Simulation summary

formula & space group & case & method & remark & result \\
\hline
wurtzite gallium nitride & - & Pt incorporated on the Ga sublattice, charge -1, spin 1, about C3v symmetry, nucleus: Ga with 4 N at 1.93 to 1.95 Å, 6.38 Å from the atom with the most spin, mean of 6 alike & PBEsol on HSE06 geometries & the sign means little, as η is near 1 & CQ(⁶⁹Ga) 3.16 MHz \\
exchange reaction HfHCl3(g) + SiH4(g) → HfH2Cl2(g) + SiH3Cl(g) & - & - & transition-state theory with Eckart tunneling on PBE0-D3(BJ)//ωB97X-D3(BJ) & not checked against measurements & log10(k∞/cm³ molecule⁻¹ s⁻¹) at 100 °C -27.0; log10(k∞/cm³ molecule⁻¹ s⁻¹) at 200 °C -24.1; log10(k∞/cm³ molecule⁻¹ s⁻¹) at 300 °C -22.3; log10(k∞/cm³ molecule⁻¹ s⁻¹) at 400 °C -20.9 \\
wurtzite AlN & P63mc & Ir on Al's site, net spin 2 μB at charge 0 and 3 μB at charge -1 & hybrid DFT (HSE06) & such barriers missed their lab check, and real ones can be far lower & classical electron capture barrier at charge 0 from the configuration coordinate diagram 0.47 eV; Marcus electron-capture barrier, q = 0 0.52 eV; Marcus barrier height for hole trapping at the defect with charge -1 1.25 eV \\
α-quartz SiO2 & P3221 & Ga on Si's site next to Ga on Si's site, in its lowest form at each charge & hybrid DFT (HSE06) & not checked against measurements & V_rel (q = 0) 26.0 Å^3; strain derivative of the formation energy in charge state 0 under tensile biaxial strain in the (001) plane -143 meV/%; rate of change of the formation energy with uniaxial-stress tensile strain along [100], q = 0, lowest value over orientations -93 meV/%; strain derivative of the defect formation energy for uniaxial stress along [100] (tensile strain positive), charge state 0, maximum over defect orientations -27 meV/% \\
clean MgO(100) & - & one impact of a neutral 25 eV H atom, 0° incidence (along the surface normal), flight line 1.09 Å from O and 1.11 Å from Mg in the top plane, slab temperature 0 K, depth = distance below the highest host atom, negative if above & r2SCAN molecular dynamics & the slab is thin for this impact; one trajectory, not a mean & depth of the impinging particle after 0.1 fs of simulation time -3.11 Å; depth of the impinging particle after 1 fs of simulation time -2.48 Å; depth of the impinging particle after 1.9 fs of simulation time -1.85 Å; depth of the impinging particle after 2.9 fs of simulation time -1.22 Å; depth of the impinging particle after 3.8 fs of simulation time -0.59 Å; depth of the impinging particle after 4.8 fs of simulation time 0.03 Å \\
hydroxylated m-HfO2(-111) with 2.3 terminal OH, 2.3 bridging OH and 2.3 H2O per nm² & - & N atom (in C6H19HfN3; bonded to H, 2 C and Hf; donating an H bond to O) of reacted Hf(NMe2)4 (split into C6H19HfN3 (with H from the slab, on Hf and O) and C2H7N (with H from the slab, with no bond to the surface)), surface concentration Γ = 0.76 nm⁻² & PBEsol ΔSCF on r2SCAN+rVV10 geometries & its lab check passed, but had no case like this; other products may be lower & EB(N 1s) (adsorbate-free surface E_vac = 0, calibrated to one experimental line) 404.91 eV \\
amorphous indium-zinc oxide (1:3 In:Zn) & - & Zn atom (bonded to 3 O; to 4 O without the defect; 1.89 Å from the defect) at an O vacancy with one H 3.4 Å away (charge -1; as H on metal; the missing O was bonded to 4 Zn; the metals nearest to the vacant site are In at 1.8 Å, Zn at 1.9 Å, Zn at 1.9 Å, Zn at 2.7 Å and Zn at 3.1 Å) & DFT (r2SCAN) & not checked against measurements; a learned potential made the glass; it may ionize in a larger cell; metals trap two of the electrons, and in HSE06 such forms are almost never as stable as charge +1; without the cell's charged background, about 0.2 eV higher per unit of positive charge; with the core hole its sign may differ & Zn 1s binding energy shift in the initial-state approximation, relative to the Zn mean in the pristine film 0.30 eV; initial-state Zn 1s core-level binding energy shift relative to the same atom in the defect-free structure 0.50 eV \\
hexagonal WC (tungsten carbide) & P-6m2, #187 & vacancy-mediated migration of Zr, substitutional on the W site, paired with V_W & DFT (r2SCAN) & not checked against measurements; activation energies built on it missed their lab check & barrier to migration parallel to the (001) plane 3.91 eV; Em (3D), upper bound 3.95 eV; E_saddle,max (solute hops) − E_min (solute–vacancy pair) 1.94 eV \\
Ge(111), with one H on each top Ge atom & - & etch step (*Ge)SiCl3 + HF(g) + H2O(g) → *GeH + H2O(g) + SiCl3F(g) (HF breaking the last Si-Ge back bond, with H2O as the proton's relay), 1.25 nm² cell & HSE06-D3(BJ)//r2SCAN+rVV10 with a ωB97M-V cluster correction & not checked against measurements & total adsorption energy of the two co-adsorbed reactants (negative for exothermic adsorption) -0.71 eV; ΔE (separated reactants → separated products) -0.71 eV; energy of the adsorbed products relative to the separated reactants -1.18 eV; E_des (both gaseous products together) 0.46 eV \\
V_O–2H complex near the o-HfO2(100)/a-SiO2 interface & - & in orthorhombic HfO2, 0.7 Å from interface 1 & HISS & one site in one model; a lower state of another sort isn't counted; not checked against measurements & passivation reaction energy (negative if exothermic) exchanging atoms with H2 molecules, Fermi level at mid-gap of orthorhombic HfO2 -0.87 eV \\
reaction HI* → H* + I* on Ru(0001) precovered with 0.6 cymene per nm² & - & 1.59 nm² cell, cymene: p-cymene & RPBE//rev-vdW-DF2 & the path may rise further; any barrier to entering the layer is left out; only an estimate, as no saddle converged & Ea,app (from the gas-phase reactant) 0.03 eV \\
(0001)-oriented β-Si3N4 with 6.0 NH2 and 6.0 NH surface species per nm² & - & band of the bend of CH bonded to two C (the 9th highest in wavenumber of 9 such; one mode per cell) at the reacting site after the step N-H* + SiPh(OMe)3 → N-SiPh(OMe)2* + MeOH, 1.5 nm² per periodic cell & r2SCAN+rVV10 & such values missed their lab check in r2SCAN+rVV10; the product may have lower forms & harmonic vibrational frequency 717 cm^-1; harmonic wavenumber with deuterium substituted for hydrogen 551 cm^-1 \\
interstitial C near the interface of SiO2 on 4H-SiC(1-100) & - & 1.1 Å into the amorphous SiO2 from interface 1, bonded to 1 C + 1 O at charge +2, bonded to 1 O at charge -2 & hybrid DFT (HSE06) & one site in one model; one charge is only metastable; includes a wider rearrangement of the stack; its rebonding leaves an atom further out short of a bond; this method missed its lab check & defect level (-1/-2) above EV of a-SiO2 5.65 eV; trap level (-1/-2) below EC of a-SiO2 1.83 eV \\
the gas-phase ligand exchange RuCl2(CO)3 + Al(CH3)3 → Ru(CH3)Cl(CO)3 + Al(CH3)2Cl & - & - & CCSD(T)//ωB97X-D3(BJ) & not checked against measurements & molar reaction enthalpy ΔrH at T = 298 K -100.0 kJ mol⁻¹ \\
SiO2 on Si(001) & - & Si dangling bond (backed by three Si, a centre of the Pb family) near the interface, 0.9 Å into the Si from interface 1, total charge 0, reaction: Si-H + HF → Si-F + H2 & DFT (r2SCAN) & one path at one site in one model; only H's modes are counted; not checked against measurements & ZPE correction to the forward barrier (H) -0.125 eV; zero-point energy correction to the forward activation energy, with deuterium -0.089 eV; zero-point shift of the backward barrier, protium 0.013 eV; ΔZPE‡_rev (D) 0.010 eV; ZPE correction to ΔE_rxn with ordinary hydrogen (protium) -0.139 eV; zero-point vibrational energy (ZPVE) correction to the energy of reaction, deuterium case -0.098 eV \\
gas-phase dissociative ionization e⁻ + SbH2(OSiMe3) → SbH2⁺ + OSiMe3 + 2 e⁻ & - & - & CCSD(T)//ωB97X-D3(BJ) & not checked against measurements & 0 K thermochemical threshold energy 12.11 eV \\
Si(111) with a single fluorine atom chemisorbed on each first-layer silicon atom & - & etch step Cl2(g) → Cl (on a further Si) + Cl (on a further Si), with the surface's Si-Si and Si-Si parted, and Si-F formed (the first reaction of Cl2 near the Si-Si back bond of (*Si)SiF3; once the site has reacted with 2 F2), A_cell = 1.15 nm² & transition-state theory on r2SCAN+rVV10 & this method missed its lab check on barriers; an adsorbed atom starts beneath the surface; another bond may react more easily & log10 of the elementary-step rate per free surface site in s⁻¹ from the gas at p = 1 Torr and T = 25 °C -13.0; log10 of the elementary-step rate per free surface site in s⁻¹ from the gas at p = 1 Torr and T = 250 °C -6.5; log10 of the elementary-step rate per free surface site in s⁻¹ from the gas at p = 1 Torr and T = 600 °C -2.9; log10(k/s⁻¹) for barrier crossing from the adsorbed state at 25 °C -6.7; log10(k/s⁻¹) for barrier crossing from the adsorbed state at 250 °C 1.0 \\
monoclinic gallium oxide & - & Mg–S complex (Mg_Ga–S_O), spin-1/2 center with net charge 0 and roughly C1 symmetry, on the oxygen site surrounded by 3 Ga at 1.91 Å on average and the gallium site surrounded by 6 O at 2.00 Å on average & r2SCAN on HSE06 geometries & this charge is never the stable one & N↑ − N↓ summed over all Ga atoms -0.01 electrons; N↑ − N↓ summed over all Mg atoms 0.03 electrons; N↑ − N↓ summed over all O atoms 0.40 electrons; N↑ − N↓ summed over all S atoms 0.57 electrons \\
interstitial B at the coincidence interface of Si-terminated CoSi2(111) with β-Si3N4(0001) & - & solute coverage 1 atom per 0.49 nm², 4:1 coincidence cell, 0° rotation, Si3N4 strained -1.2% and -1.2% & DFT (r2SCAN) & this method missed its lab check; an idealized interface, with no sites tried inside the Si3N4; it's nearly two separate defects in one place; depends on the coverage, as the cell is narrow; the fracture surfaces are metastable & effect of solute on work of separation, per solute atom, Rice-Wang (positive = cohesion-enhancing, negative = embrittling), CoSi2-side fracture surface carrying the solute -0.24 eV; ΔW_sep/A, solute on the CoSi2 fracture surface -0.08 J m⁻² \\
decomposition of surface-bound CH3OH to surface-bound CH3O and H on Ir(111) with 2.9 coadsorbed CH2CHCH2 per nm² & - & slab cell with a surface area of 1.03 nm² & harmonic transition-state theory on RPBE//rev-vdW-DF2 & - & base-10 logarithm of the per-site reverse rate constant in s⁻¹ at 300 °C and unit coverages 9.9 \\
the gas-phase protolysis Rh(EtCp)(chd) + PH3 → Rh(PH2)(chd) + EtCpH & - & EtCpH: 1-ethylcyclopentadiene, chd: 1,3-cyclohexadiene & transition-state theory with Eckart tunneling on r2SCAN-D4//ωB97X-D3(BJ) & the same calculation in ωB97M-V missed its lab check on rates & log10(k∞/cm³ molecule⁻¹ s⁻¹) at 100 °C -29.2; log10(k∞/cm³ molecule⁻¹ s⁻¹) at 200 °C -24.4; log10(k∞/cm³ molecule⁻¹ s⁻¹) at 300 °C -21.9; log10(k∞/cm³ molecule⁻¹ s⁻¹) at 400 °C -20.6 \\
reaction Ni(acac)2* → Ni(CH3C(O)CHC(CH2)O)(acac)* + H* on Ni/Si-terminated NiSi(111) precovered with 3.9 CH3 per nm² & - & 1.54 nm² cell, acac: acetylacetonate & r2SCAN+rVV10//rev-vdW-DF2 & the same calculation in rev-vdW-DF2 missed its lab check on clean surfaces' barriers; it binds differently on the clean surface & transition-state destabilization relative to the clean surface, both energies referenced to the gas (positive = less stable) 1.90 eV \\
HfZrO4 (HZO) & Pc, #7 & Al–Y complex (Al_Hf–Y_Zr), polar orthorhombic phase, Hf and Zr in alternate (001) planes, charge -2, atom: Al with 6 O at 1.86 to 2.11 Å, part of the defect & HSE06 ΔSCF on r2SCAN geometries & such values missed their lab check, which had only other elements & Al 2p core-level binding energy shift relative to substitutional Al on the Hf site in charge state -1 -0.20 eV \\
aqueous-phase reaction of HF2⁻ with SiH(SiH3)2-SiH3 (Si cluster model) that breaks the Si-Si bond & - & associative attack at 1 molar etchant, with 2 more water molecules included explicitly & DLPNO-CCSD(T)/CBS//B3LYP-D4 plus ωB97M-V/SMD solvation & this method missed its lab check & activation free energy at 25 °C (largest rise from the reactants or any earlier minimum) 118.6 kJ mol⁻¹; log10 of the Eyring rate constant per bond (s⁻¹) at 25 °C and 1 M etchant -8.0 \\
amorphous indium-zinc oxide (2:1 In:Zn) & - & Zn atom (bonded to 4 O; 3.97 Å from the defect) at an O vacancy holding one H (charge +1; as H on metal; the missing O was bonded to 4 In; nearest metals In at 1.9 Å, In at 2.4 Å, In at 2.4 Å, In at 2.8 Å and Zn at 3.5 Å) & DFT (r2SCAN) & not checked against measurements; a learned potential made the glass; without the cell's charged background, about 0.2 eV higher per unit of positive charge; with the core hole its sign may differ & Zn 1s binding energy shift in the initial-state approximation, relative to the Zn mean in the pristine film -0.50 eV; initial-state Zn 1s core-level binding energy shift relative to the same atom in the defect-free structure -0.04 eV \\
Si2ON2 & Cmc21 & P on Si's site & DFT (r2SCAN) & this charge state isn't settled & Bader charge on P for defect charge state q = -5 -0.61 e \\
a-InGaZnO (In:Ga:Zn = 1:2:1) & - & O atom (bonded to 2 In and 2 Zn; 3.41 Å from the defect) at an O vacancy (charge 0; the missing O was bonded to 2 Ga and 1 Zn; nearest metals Zn at 1.6 Å, Ga at 1.7 Å, Ga at 2.3 Å, Ga at 2.8 Å and Zn at 3.7 Å) & DFT (r2SCAN) & not checked against measurements; a learned potential made the glass; with the core hole its sign may differ & O 1s binding energy shift in the initial-state approximation, relative to the O mean in the pristine film -0.54 eV; initial-state O 1s core-level binding energy shift relative to the same atom in the defect-free structure -0.14 eV \\
α-alumina & R-3c, #167 & C–Zr complex (C_O–Zr_Al), charge 0, spin 1/2, about C1 symmetry, nucleus: Zr with 5 O at 2.00 to 2.18 Å and 1 C at 2.04 Å, part of the defect, 2.04 Å from the atom with the most spin & hybrid DFT (HSE06) & the isotropic part is numerically unsure by about 3 MHz; the isotropic part lacks core polarization & isotropic hyperfine parameter a for zirconium-91 -181 MHz \\
substitutional Zn on an Hf site near the amorphous HfO2/amorphous InGa3Zn2O8 interface & - & 0.1 Å into the amorphous InGa3Zn2O8 from interface 1, at a site bonded to 6 O, Fermi level at the VBM of amorphous InGa3Zn2O8, against hcp Zn and hcp Hf & DFT (r2SCAN) & one site in one model; includes a wider rearrangement of the stack; not converged with the cell's size; its depth differs with its charge; not checked against measurements & formation energy (q = -2) 10.47 eV \\
TiN (titanium nitride) & Fm-3m, #225 & ordered Nb-for-Ti substitution (1 per 8 Ti sites), neutral Ti7NbN8 cell of symmetry Fm-3m, in tension along [100], other stresses relaxed & DFT (r2SCAN) & - & lateral strain normal to both the tensile axis and [010] at 1% elongation -0.2 %; lateral strain normal to both the tensile axis and [010] at 2.5% elongation -0.4 %; lateral strain normal to both the tensile axis and [010] at 5% elongation -0.8 %; lateral strain normal to both the tensile axis and [010] at 7.5% elongation -1.1 %; lateral strain normal to both the tensile axis and [010] at 10% elongation -1.5 %; lateral strain normal to both the tensile axis and [010] at 12.5% elongation -1.8 % \\
cubic Rh (rhodium) & Fm-3m, #225 & platinum atoms randomly occupying rhodium lattice sites, 5.8 for every 100 atomic sites of the perfect crystal & DFT (PBEsol) & - & typical spacing from one platinum atom to the closest other platinum atom 3.43 Å; typical distance d(Pt–Rh) to the closest Rh atom 2.67 Å; typical spacing from one rhodium atom to the closest other rhodium atom 2.65 Å \\
one gallium atom on an unsupported 1H-MoTe2 monolayer with a pair of tellurium vacancies stacked directly above one another in the two faces & - & - & rev-vdW-DF2 on r2SCAN+rVV10 geometries & the same calculation in r2SCAN+rVV10 missed its lab check; at its deepest site the atom has taken the place of one Mo, which it pushed off & E_ads at the most favorable site, referenced to the isolated atom, positive for binding 2.62 eV; energy change from an adatom on the pristine sheet to the most stable site -1.38 eV \\